Computed values

We ran PET-MAD-S 1.6 (machine-learned potential) on the neutral Ti vacancy (V_Ti) in tetragonal InPt₉Ti₂ (space group P4/mmm) (24-atom supercell, elemental reference states) and found that its formation energy is 4.13 eV.

We ran r²SCAN+D3(BJ)-ATM on a neutral Cu vacancy in Sc8PdCu2 (space group C2/m) (33-atom cell, from the pure elements) and found that its formation energy is 1.40 eV.